r2SCAN+U+rVV10 gives Mn<sub>2</sub>Rb<sub>3</sub>Br<sub>7</sub> [I4/mmm] an electron density-of-states effective mass of 0.44 m0, an effective DOS N<sub>c</sub> (T = 300 K) of 7.4e+18 per cm³, an E(next same-spin CB) − E(lowest CB) of 0.12 eV, a hole effective mass m<sub>h</sub>* of 3.9 m0, a m*<sub>DOS</sub>,h of 5.3 m0 and a 300 K effective density of valence-band states N<sub>V</sub> of 3.1e+20 per cm³.
DFT (r2SCAN) gives Cs<sub>2</sub>RuNO<sub>5</sub>C<sub>2</sub>Cl<sub>3</sub> [P-1] an electron density-of-states effective mass of 7.8 m0, an effective DOS N<sub>c</sub> (T = 300 K) of 5.5e+20 per cm³, an energy difference between the first and second conduction bands of 0.01 eV, a m*<sub>DOS</sub>,h of 14 m0, a 300 K effective density of valence-band states N<sub>V</sub> of 1.3e+21 per cm³ and an energy spacing of the two uppermost valence bands of 0.02 eV.
DFT (r2SCAN) predicts that Co<sub>2</sub>TaYSb<sub>2</sub> [Pmn2<sub>1</sub>] has an electron density-of-states effective mass of 3.2 m0, an effective DOS N<sub>c</sub> (T = 300 K) of 1.4e+20 per cm³, an energy difference between the first and second conduction bands of 0.00 eV, a hole effective mass m<sub>h</sub>* of 2.7 m0, a m*<sub>DOS</sub>,h of 6.5 m0 and a 300 K effective density of valence-band states N<sub>V</sub> of 4.1e+20 per cm³.
r2SCAN+rVV10 predicts that Rb2HfI2Cl4 [I4/mmm] has an electron density-of-states effective mass of 5.2 m0, an effective DOS N<sub>c</sub> (T = 300 K) of 3e+20 per cm³, an energy difference between the first and second conduction bands of 0.00 eV, a hole effective mass m<sub>h</sub>* of 1.6 m0, a m*<sub>DOS</sub>,h of 2.8 m0 and a 300 K effective density of valence-band states N<sub>V</sub> of 1.2e+20 per cm³.
r2SCAN+rVV10 predicts that Sn<sub>4</sub>GeSe<sub>5</sub> [I4] has an electron density-of-states effective mass of 1.7 m0, an effective DOS N<sub>c</sub> (T = 300 K) of 5.5e+19 per cm³, an energy difference between the first and second conduction bands of 0.35 eV, a hole effective mass m<sub>h</sub>* of 0.25 m0, a m*<sub>DOS</sub>,h of 1.2 m0 and a 300 K effective density of valence-band states N<sub>V</sub> of 3.4e+19 per cm³.
r2SCAN+U gives SnCoAc<sub>2</sub>O<sub>6</sub> [C2/m] an electron density-of-states effective mass of 0.89 m0, an effective DOS N<sub>c</sub> (T = 300 K) of 2.1e+19 per cm³, an E(next same-spin CB) − E(lowest CB) of 0.04 eV, a hole effective mass m<sub>h</sub>* of 1.0 m0, a m*<sub>DOS</sub>,h of 1.8 m0 and a 300 K effective density of valence-band states N<sub>V</sub> of 6.1e+19 per cm³.
r2SCAN+U gives IrCoSr<sub>2</sub>O<sub>6</sub> [P-1] an electron density-of-states effective mass of 1.8 m0, an effective DOS N<sub>c</sub> (T = 300 K) of 6.2e+19 per cm³, an E(next same-spin CB) − E(lowest CB) of 0.04 eV, a hole effective mass m<sub>h</sub>* of 3.6 m0, a m*<sub>DOS</sub>,h of 3.7 m0 and a 300 K effective density of valence-band states N<sub>V</sub> of 1.8e+20 per cm³.
DFT (r2SCAN) predicts that Er<sub>2</sub>Te<sub>4</sub>SO<sub>14</sub> [P-1] has an electron density-of-states effective mass of 4.2 m0, an effective DOS N<sub>c</sub> (T = 300 K) of 2.2e+20 per cm³, an energy difference between the first and second conduction bands of 0.14 eV, a hole effective mass m<sub>h</sub>* of 6.2 m0, a m*<sub>DOS</sub>,h of 6.9 m0 and a 300 K effective density of valence-band states N<sub>V</sub> of 4.6e+20 per cm³.
r2SCAN+rVV10 predicts that InCs<sub>3</sub>O<sub>3</sub> [P2<sub>1</sub>/c] has an electron density-of-states effective mass of 0.40 m0, an effective DOS N<sub>c</sub> (T = 300 K) of 6.2e+18 per cm³, an energy difference between the first and second conduction bands of 0.97 eV, a hole effective mass m<sub>h</sub>* of 15 m0, a m*<sub>DOS</sub>,h of 12 m0 and a 300 K effective density of valence-band states N<sub>V</sub> of 1e+21 per cm³.
DFT (r2SCAN) predicts that Sr<sub>2</sub>SiS<sub>4</sub> [P2<sub>1</sub>/m] has an electron density-of-states effective mass of 1.0 m0, an effective DOS N<sub>c</sub> (T = 300 K) of 2.5e+19 per cm³, an energy difference between the first and second conduction bands of 0.37 eV, a hole effective mass m<sub>h</sub>* of 1.3 m0, a m*<sub>DOS</sub>,h of 2.2 m0 and a 300 K effective density of valence-band states N<sub>V</sub> of 8.4e+19 per cm³.
DFT (r2SCAN) predicts that PaCr<sub>2</sub>RbO<sub>8</sub> [C2/m] has an electron density-of-states effective mass of 1.9 m0, an effective DOS N<sub>c</sub> (T = 300 K) of 6.8e+19 per cm³, an E(next same-spin CB) − E(lowest CB) of 0.07 eV, a ΔE from CBM to opposite-spin CBM of 0.63 eV, a hole effective mass m<sub>h</sub>* of 2.5 m0 and a m*<sub>DOS</sub>,h of 3.2 m0.
r2SCAN+rVV10 gives C<sub>10</sub>H<sub>10</sub>Br<sub>2</sub>O<sub>2</sub> [Cc] an electron density-of-states effective mass of 10 m0, an effective DOS N<sub>c</sub> (T = 300 K) of 8.1e+20 per cm³, an energy difference between the first and second conduction bands of 0.00 eV, a hole effective mass m<sub>h</sub>* of 3.6 m0, a m*<sub>DOS</sub>,h of 5.0 m0 and a 300 K effective density of valence-band states N<sub>V</sub> of 2.8e+20 per cm³.
DFT (r2SCAN) gives FeAcN<sub>3</sub> [C2/m] an electron density-of-states effective mass of 5.4 m0, an effective DOS N<sub>c</sub> (T = 300 K) of 3.1e+20 per cm³, an E(next same-spin CB) − E(lowest CB) of 0.02 eV, a hole effective mass m<sub>h</sub>* of 1.6 m0, a m*<sub>DOS</sub>,h of 4.3 m0 and a 300 K effective density of valence-band states N<sub>V</sub> of 2.3e+20 per cm³.
r2SCAN+U predicts that V<sub>2</sub>CrBaO<sub>8</sub> [P-3m1] has an electron density-of-states effective mass of 23 m0, an effective DOS N<sub>c</sub> (T = 300 K) of 2.8e+21 per cm³, an E(next same-spin CB) − E(lowest CB) of 1.41 eV, a hole effective mass m<sub>h</sub>* of 5.1 m0, a m*<sub>DOS</sub>,h of 11 m0 and a 300 K effective density of valence-band states N<sub>V</sub> of 9.4e+20 per cm³.
DFT (r2SCAN) predicts that aluminum metaphosphate [P-3c1] has an electron density-of-states effective mass of 0.53 m0, an effective DOS N<sub>c</sub> (T = 300 K) of 9.8e+18 per cm³, an energy difference between the first and second conduction bands of 1.14 eV, a hole effective mass m<sub>h</sub>* of 5.1 m0, a m*<sub>DOS</sub>,h of 8.2 m0 and a 300 K effective density of valence-band states N<sub>V</sub> of 5.9e+20 per cm³.
DFT (r2SCAN) gives RuCsH<sub>2</sub>F<sub>8</sub> [C2/m] an electron density-of-states effective mass of 26 m0, an effective DOS N<sub>c</sub> (T = 300 K) of 3.3e+21 per cm³, an E(next same-spin CB) − E(lowest CB) of 0.02 eV, a m*<sub>DOS</sub>,h of 26 m0, a 300 K effective density of valence-band states N<sub>V</sub> of 3.4e+21 per cm³ and a valence-band separation E<sub>v1</sub> − E<sub>v2</sub> within the VBM spin channel of 0.05 eV.
r2SCAN+rVV10 predicts that AuCs<sub>2</sub>Cl<sub>5</sub> [I4mm] has an electron density-of-states effective mass of 5.6 m0, an effective DOS N<sub>c</sub> (T = 300 K) of 3.3e+20 per cm³, an energy difference between the first and second conduction bands of 3.66 eV, a hole effective mass m<sub>h</sub>* of 2.3 m0, a m*<sub>DOS</sub>,h of 2.9 m0 and a 300 K effective density of valence-band states N<sub>V</sub> of 1.2e+20 per cm³.
r2SCAN+rVV10 predicts that C8H10Cl2MnN4O2 [C2/c] has an electron density-of-states effective mass of 5.2 m0, an effective DOS N<sub>c</sub> (T = 300 K) of 3e+20 per cm³, an E(next same-spin CB) − E(lowest CB) of 0.07 eV, a m*<sub>DOS</sub>,h of 19 m0, a 300 K effective density of valence-band states N<sub>V</sub> of 2e+21 per cm³ and a valence-band separation E<sub>v1</sub> − E<sub>v2</sub> within the VBM spin channel of 0.13 eV.
r2SCAN+rVV10 gives Al<sub>2</sub>TlRbCl<sub>8</sub> [R-3] an electron density-of-states effective mass of 0.71 m0, an effective DOS N<sub>c</sub> (T = 300 K) of 1.5e+19 per cm³, an energy difference between the first and second conduction bands of 0.72 eV, a hole effective mass m<sub>h</sub>* of 5.0 m0, a m*<sub>DOS</sub>,h of 10 m0 and a 300 K effective density of valence-band states N<sub>V</sub> of 8.4e+20 per cm³.
DFT (r2SCAN) gives Cu(BF4)F [C2/c] an electron density-of-states effective mass of 15 m0, an effective DOS N<sub>c</sub> (T = 300 K) of 1.4e+21 per cm³, an E(next same-spin CB) − E(lowest CB) of 4.17 eV, a hole effective mass m<sub>h</sub>* of 18 m0, a m*<sub>DOS</sub>,h of 23 m0 and a 300 K effective density of valence-band states N<sub>V</sub> of 2.9e+21 per cm³.
r2SCAN+rVV10 predicts that IrTlCs<sub>2</sub>I<sub>6</sub> [Fm-3m] has an electron density-of-states effective mass of 3.5 m0, an effective DOS N<sub>c</sub> (T = 300 K) of 1.6e+20 per cm³, an energy difference between the first and second conduction bands of 0.00 eV, a hole effective mass m<sub>h</sub>* of 2.7 m0, a m*<sub>DOS</sub>,h of 11 m0 and a 300 K effective density of valence-band states N<sub>V</sub> of 8.7e+20 per cm³.
DFT (r2SCAN) gives Cu<sub>3</sub>Pr<sub>3</sub>Sb<sub>4</sub> [I-43d] an electron density-of-states effective mass of 0.38 m0, an effective DOS N<sub>c</sub> (T = 300 K) of 5.9e+18 per cm³, an energy difference between the first and second conduction bands of 0.00 eV, a hole effective mass m<sub>h</sub>* of 0.83 m0, a m*<sub>DOS</sub>,h of 3.6 m0 and a 300 K effective density of valence-band states N<sub>V</sub> of 1.7e+20 per cm³.
DFT (r2SCAN) gives Hf<sub>3</sub>AgK<sub>3</sub>S<sub>8</sub> [R-3m] an electron density-of-states effective mass of 2.8 m0, an effective DOS N<sub>c</sub> (T = 300 K) of 1.2e+20 per cm³, an energy difference between the first and second conduction bands of 0.00 eV, a hole effective mass m<sub>h</sub>* of 0.81 m0, a m*<sub>DOS</sub>,h of 2.3 m0 and a 300 K effective density of valence-band states N<sub>V</sub> of 8.9e+19 per cm³.
DFT (r2SCAN) gives NbCaSi<sub>2</sub>O<sub>7</sub> [C2] an electron density-of-states effective mass of 3.1 m0, an effective DOS N<sub>c</sub> (T = 300 K) of 1.4e+20 per cm³, an E(next same-spin CB) − E(lowest CB) of 0.25 eV, a ΔE from CBM to opposite-spin CBM of 0.50 eV, a hole effective mass m<sub>h</sub>* of 20 m0 and a m*<sub>DOS</sub>,h of 13 m0.
r2SCAN+rVV10 predicts that CuRb<sub>2</sub>Br<sub>2</sub>Cl<sub>2</sub> [Cmce] has an electron density-of-states effective mass of 12 m0, an effective DOS N<sub>c</sub> (T = 300 K) of 1.1e+21 per cm³, an E(next same-spin CB) − E(lowest CB) of 0.00 eV, a hole effective mass m<sub>h</sub>* of 1.3 m0, a m*<sub>DOS</sub>,h of 1.5 m0 and a 300 K effective density of valence-band states N<sub>V</sub> of 4.7e+19 per cm³.
r2SCAN+rVV10 predicts that C<sub>15</sub>H<sub>18</sub>O<sub>2</sub>S [P2<sub>1</sub>] has an electron density-of-states effective mass of 2.8 m0, an effective DOS N<sub>c</sub> (T = 300 K) of 1.2e+20 per cm³, an energy difference between the first and second conduction bands of 0.00 eV, a hole effective mass m<sub>h</sub>* of 6.0 m0, a m*<sub>DOS</sub>,h of 4.4 m0 and a 300 K effective density of valence-band states N<sub>V</sub> of 2.3e+20 per cm³.
DFT (r2SCAN) gives Li3CuS2 [Ibam] an electron density-of-states effective mass of 0.51 m0, an effective DOS N<sub>c</sub> (T = 300 K) of 9.1e+18 per cm³, an energy difference between the first and second conduction bands of 0.63 eV, a hole effective mass m<sub>h</sub>* of 1.0 m0, a m*<sub>DOS</sub>,h of 1.1 m0 and a 300 K effective density of valence-band states N<sub>V</sub> of 3e+19 per cm³.
r2SCAN+rVV10 gives InTl<sub>2</sub>CsCl<sub>4</sub> [P2/m] an electron density-of-states effective mass of 0.85 m0, an effective DOS N<sub>c</sub> (T = 300 K) of 2e+19 per cm³, an energy difference between the first and second conduction bands of 0.40 eV, a hole effective mass m<sub>h</sub>* of 0.51 m0, a m*<sub>DOS</sub>,h of 0.62 m0 and a 300 K effective density of valence-band states N<sub>V</sub> of 1.2e+19 per cm³.
r2SCAN+rVV10 gives C4H12Cl9NW3 [P-3m1] an electron density-of-states effective mass of 5.3 m0, an effective DOS N<sub>c</sub> (T = 300 K) of 3.1e+20 per cm³, an E(next same-spin CB) − E(lowest CB) of 0.26 eV, a m*<sub>DOS</sub>,h of 21 m0, a 300 K effective density of valence-band states N<sub>V</sub> of 2.5e+21 per cm³ and a valence-band separation E<sub>v1</sub> − E<sub>v2</sub> within the VBM spin channel of 0.00 eV.
DFT (r2SCAN) gives IrPS [P2<sub>1</sub>/c] an electron density-of-states effective mass of 1.1 m0, an effective DOS N<sub>c</sub> (T = 300 K) of 3.1e+19 per cm³, an energy difference between the first and second conduction bands of 0.13 eV, a hole effective mass m<sub>h</sub>* of 0.40 m0, a m*<sub>DOS</sub>,h of 0.73 m0 and a 300 K effective density of valence-band states N<sub>V</sub> of 1.6e+19 per cm³.
DFT (r2SCAN) predicts that ErLiSeS [R3m] has an electron density-of-states effective mass of 1.2 m0, an effective DOS N<sub>c</sub> (T = 300 K) of 3.3e+19 per cm³, an energy difference between the first and second conduction bands of 2.85 eV, a hole effective mass m<sub>h</sub>* of 0.99 m0, a m*<sub>DOS</sub>,h of 2.7 m0 and a 300 K effective density of valence-band states N<sub>V</sub> of 1.1e+20 per cm³.
r2SCAN+rVV10 gives PaZn<sub>2</sub>Br<sub>8</sub> [C2/m] an electron density-of-states effective mass of 13 m0, an effective DOS N<sub>c</sub> (T = 300 K) of 1.1e+21 per cm³, an E(next same-spin CB) − E(lowest CB) of 0.05 eV, a ΔE from CBM to opposite-spin CBM of 0.47 eV, a m*<sub>DOS</sub>,h of 14 m0 and a 300 K effective density of valence-band states N<sub>V</sub> of 1.4e+21 per cm³.